Within r²SCAN, a nanosheet of Mg2MnCl6 (space group C2/m, No. 12) (thickness of 2 layers) is found to have a hole mass (harmonic mean over directions) of 1.428 m_e and a largest spin moment on one atom of 4.562 μB.
A nanosheet of SrPb2O2Cl2 (space group C2/m, No. 12) (1L) was studied in r²SCAN (remark: doubtful), where its hole mass (harmonic mean over directions) equals 5.796 m_e.
Ba2CaCdTi2Se8 (space group Pm, No. 6) was studied in PBEsol, where its hole mass (harmonic mean over directions) equals 1.036 m_e.
Within PBEsol, ZnSnP2 (space group Fdd2, No. 43) is found to have a hole mass (harmonic mean over directions) of 0.145 m_e.